DFT results

## Pm-3m KMgH3(100) on F-43m ZnSe(100), fit 2
r²SCAN+rVV10 results
work per unit area to separate the interface into two free surfaces: 1.11 J/m2
minimum distance across the interface d_min: 1.58 angstrom
interface dipole barrier: -2.92 eV

## Pca21 HfO2(100)/I4/mmm Ba4As2O(001)
r²SCAN+rVV10 results
work per unit area to separate the interface into two free surfaces: 1.08 J/m2
minimum distance across the interface d_min: 2.64 angstrom
interface dipole barrier: 1.95 eV

## P6/mmm MgB2(10-11)/Fm-3m TaN(100)
r²SCAN+rVV10 results
work per unit area to separate the interface into two free surfaces: 2.30 J/m2
minimum distance across the interface d_min: 2.24 angstrom
work function of MgB2 minus that of TaN: 0.510 eV

## R-3m SrSn2As2(0001)/I4/mmm NbGa3(101)
r²SCAN+rVV10 results
work per unit area to separate the interface into two free surfaces: 1.40 J/m2
minimum distance across the interface d_min: 2.64 angstrom
work function of SrSn2As2 minus that of NbGa3: -0.729 eV

## Fd-3m SrPd2(100)/Fm-3m Ni(100)
r²SCAN+rVV10 results
work per unit area to separate the interface into two free surfaces: 2.93 J/m2
minimum distance across the interface d_min: 2.46 angstrom
work function of SrPd2 minus that of Ni: -1.21 eV

## Pnma Sr2Si(001) on Pnma Sr2Sn(001)
r²SCAN+rVV10 results
work per unit area to separate the interface into two free surfaces: 1.30 J/m2
minimum distance across the interface d_min: 3.17 angstrom
interface dipole barrier: -0.230 eV

## Pm-3m LiTl(110) on Fm-3m Cu(100), fit 4
r²SCAN+rVV10 results
work per unit area to separate the interface into two free surfaces: 2.09 J/m2
minimum distance across the interface d_min: 2.60 angstrom
work function of LiTl minus that of Cu: -0.992 eV

## P42/mnm MgF2(100)/R-3m NiBr2(0001)
r²SCAN+rVV10 results
work per unit area to separate the interface into two free surfaces: 0.193 J/m2
minimum distance across the interface d_min: 3.17 angstrom
interface dipole barrier: 0.222 eV

## Fm-3m Ir(100)/I4/mmm Sr2TiO4(001)
r²SCAN+rVV10 results
remark: this method failed a lab check: work of separation
work per unit area to separate the interface into two free surfaces: 1.44 J/m2

## Sn(100)/Al-terminated Ta2AlC(0001) interface
r²SCAN+rVV10 results
reversible work per unit area to separate the interface into two free surfaces: 1.83 J/m2
work of adhesion Wad (at most 2γ_metal): 1.19 J/m2
contact angle (CA): 0 degrees
vertical distance across the interface: 2.50 angstrom

## Pm-3n V3Sb(110)/R-3m LiPb(01-12)
r²SCAN+rVV10 results
work per unit area to separate the interface into two free surfaces: 2.54 J/m2
minimum distance across the interface d_min: 2.68 angstrom
work function of V3Sb minus that of LiPb: 0.0154 eV

## I4/mmm BaO2(110)/Pnnm OsSb2(010)
r²SCAN+rVV10 results
work per unit area to separate the interface into two free surfaces: 0.356 J/m2
minimum distance across the interface d_min: 3.40 angstrom
interface dipole barrier: -1.41 eV

## R-3m CdCN2(11-20)/Pmc21 AlInN2(100) [wurtzite (11-20)]
r²SCAN+rVV10 results
work per unit area to separate the interface into two free surfaces: 1.52 J/m2
minimum distance across the interface d_min: 2.05 angstrom
interface dipole barrier: -2.06 eV

## P4/nmm AgLaOS(102)/P4mm BaTiO3(100)
r²SCAN+rVV10 results
work per unit area to separate the interface into two free surfaces: 1.54 J/m2
minimum distance across the interface d_min: 1.92 angstrom
interface dipole barrier: -0.672 eV

## Fd-3m LaNi2(110)/R3m InSe(0001), fit 2
r²SCAN+rVV10 results
remark: this method failed a lab check: work of separation
work per unit area to separate the interface into two free surfaces: 1.37 J/m2

## Cmcm VB(010)/I41/amd Zr9S2(001)
r²SCAN+rVV10 results
work per unit area to separate the interface into two free surfaces: 4.95 J/m2
minimum distance across the interface d_min: 2.52 angstrom
work function of VB minus that of Zr9S2: -0.0331 eV

## P4/nmm LaOF(001)/I-42d CuPN2(101)
r²SCAN+rVV10 results
work per unit area to separate the interface into two free surfaces: 0.957 J/m2
minimum distance across the interface d_min: 1.87 angstrom
interface dipole barrier: -0.0459 eV

## P4/mmm Ba2Nb5O9(001) on P63/mmc PdTe(10-10)
r²SCAN+rVV10 results
work per unit area to separate the interface into two free surfaces: 1.14 J/m2
minimum distance across the interface d_min: 3.15 angstrom
work function of Ba2Nb5O9 minus that of PdTe: -3.16 eV

## Fm-3m Pd(111) on P63/mcm Zr5Al3C(0001)
r²SCAN+rVV10 results
work per unit area to separate the interface into two free surfaces: 4.77 J/m2
minimum distance across the interface d_min: 2.35 angstrom
work function of Pd minus that of Zr5Al3C: 1.09 eV

## Ru(0001) on Pb-ended PbTiO3(100) (tetragonal perovskite structure)
r²SCAN+rVV10 results
remark: this method failed a lab check: a work of adhesion's change between two substrates
reversible work per unit area to separate the interface into two free surfaces: 1.20 J/m2
work of adhesion Wad (at most 2γ_metal): 1.20 J/m2
contact angle (CA): 129 degrees

## Fm-3m Au(110)/Pnma Sb2Se3(100)
r²SCAN+rVV10 results
remark: this method failed a lab check: work of separation
work per unit area to separate the interface into two free surfaces: 0.837 J/m2

## Fm-3m Ag(111) on P-6m2 WN(0001)
r²SCAN+rVV10 results
work per unit area to separate the interface into two free surfaces: 3.70 J/m2
minimum distance across the interface d_min: 2.91 angstrom
work function of Ag minus that of WN: -0.769 eV

## Im-3m Cs(110)/Ibam Ti6Ge5(010)
r²SCAN+rVV10 results
work per unit area to separate the interface into two free surfaces: 0.885 J/m2
minimum distance across the interface d_min: 3.51 angstrom
work function of Cs minus that of Ti6Ge5: -2.76 eV

## Pm-3n Nb3Pt(111)/P-62m CaAgP(10-10)
r²SCAN+rVV10 results
remark: this method failed a lab check: work of separation
work per unit area to separate the interface into two free surfaces: 3.01 J/m2